Calculated properties

Calculations on the reaction F* + H* → HF(g) (recombinative desorption) at facing atoms of two dimer rows (Ge-F and Ge-H) on otherwise H-covered Ge(001)-2×1 (2.56 nm² cell) with HSE06-D3(BJ)//r2SCAN+rVV10 (remark: r2SCAN+rVV10 missed its lab check on barriers; a state with two lone dangling bonds may have a lower, spin-polarized form) yield an activation barrier of 2.26 eV, a reverse barrier (from the adsorbed products) of 0.58 eV and an overall barrier (largest rise from any state to a later one, desorption included) of 2.26 eV.
With DFT-HSE06, we obtain for a niobium–fluorine defect pair (Nb_Hf–Fᵢ) in monoclinic HfO₂ (No. 14) (energetically preferred configuration in each charge state) (remark: not checked against measurements) a transition level above valence band (0/-1) of 3.95 eV, a pressure coefficient of the transition level's height above the valence band (0/-1) of 13 meV/GPa and a pressure coefficient of the transition level's depth below the conduction band (0/-1) of -13 meV/GPa.
With PBEsol on HSE06 geometries, we obtain for a magnesium–hydrogen defect pair (Mg_Zr–Hᵢ) in monoclinic ZrO₂ (charge 0, spin 1/2, about C1 symmetry, nucleus: Zr with 7 O at 2.05 to 2.31 Å, 2.12 Å from the atom with the most spin) (remark: this charge is never the stable one; the isotropic part is numerically unsure by about 3 MHz; the isotropic part lacks core polarization) an isotropic ⁹¹Zr hyperfine coupling a of 7.20 MHz.
With RPBE//rev-vdW-DF2, we obtain for Mo(acac)3 adsorbed on Mo(110) precovered with 14.3 Al per nm² (1.75 nm² cell, acac: acetylacetonate) (remark: the same calculation in rev-vdW-DF2 missed its lab check on clean surfaces) an adsorption energy (negative if bound) of 0.54 eV.
With DFT-r2SCAN, we obtain for Ba/Mo co-doped tetragonal HfO₂ (P42/nmc) with 6.25% Ba and 6.25% Mo on the cation sites (fully relaxed, single Hf₂₈Ba₂Mo₂O₆₄ SQS) (remark: the same calculation in r2SCAN+rVV10 missed its lab check; the tetragonal cell is distorted, and is tetragonal only on average) an energy relative to the polar Pca21 phase of -14.4 meV per formula unit.
With PBEsol ΔSCF on r2SCAN+rVV10 geometries, we obtain for a Cl atom (in Cl3Hf; bonded to Hf; one of 2 alike) of reacted HfCl4 (split into Cl3Hf (on F and Ga) and Cl (on Ga)) on fluorinated β-Ga₂O₃(010) surface carrying 2.9 terminal plus 8.7 bridging F per nm² (θ = 0.73 nm⁻²) (remark: not checked against measurements; the surface is metastable, as it has a lower form; other products may be lower) a core-level Cl 2p3/2 binding-energy shift (relative to Cl bonded to Hf in gaseous HfCl4) of -1.02 eV.
Calculations on gaseous Ge(OH) (name: hydroxogermanium) with binary-encounter-Bethe (BEB) theory on G0W0 levels//ωB97X-D3(BJ) (remark: not checked against measurements) yield an electron energy at the peak of the ionization cross section of 64 eV.
Calculations on the H abstraction step Ir(N,N′-dimethylacetamidinate)(CO)₂* → Ir(CH₃NC(CH₃)NCH₂)(CO)₂* + H* on iridium(111) at an Zn precoverage of 15.5 nm⁻² (1.61 nm² cell, Me-amd: N,N'-dimethylacetamidinate) with harmonic transition-state theory on RPBE//rev-vdW-DF2 (remark: may be too fast, as any rise to the separated fragments isn't counted) yield a log10 of the reaction probability per collision from the gas (300 °C) of -28.8.